With PBEsol, we obtain for a neutral Y-on-Ir antisite in Y2IrRh (P4/mmm) (32-atom cell, from the pure elements) a defect formation enthalpy ΔH_f of 2.54 eV. With MACE-MPA-0 (machine-learned potential), we obtain for a neutral B interstitial in Hf4Ir3Zn (I4/mmm) (32-atom cell, from the pure elements) a defect formation enthalpy ΔH_f of -0.25 eV.